Computed values

At the CAM-B3LYP level, Pb₄Sn₄Se₂Te₃S₃ (C2/m, monoclinic) (remark: doubtful: the cell and its end members may not have kept one structure) shows an enthalpy of mixing ΔH_mix from the Cmmm end members Pb₂Sn₂SeTe₃ and Pb₂Sn₂SeS₃ of 21.71 meV atom⁻¹.